1. monoclinic Mg3CdZn4S8 (space group Cm), neutral Cu in an interstitial position, 32-atom cell, from the pure elements: DFT (PBEsol) ΔE_f 2.44 eV
2. tetragonal Pt2Pd3 (space group I4/mmm), neutral Pt vacancy defect, 25-atom cell, Pd-rich: r2SCAN+SOC (remark: doubtful: it includes the strain energy of another functional's geometry) ΔE_f 1.10 eV
3. tetragonal RbNaO (space group P4/nmm), neutral Na vacancy defect, 24-atom cell, from the pure elements: MACE-MPA-0 (machine-learned potential) ΔE_f 1.01 eV
4. BaLaCuO4 (space group I4mm), neutral Cu vacancy, 35-atom cell, from the pure elements: hybrid DFT (HSE06) (remark: doubtful: it includes the strain energy of another functional's geometry) ΔE_f 2.60 eV